DFT-PBEsol run on AsGaIn3P3 (Cm, monoclinic) finished: volume = 24.6 Å³/atom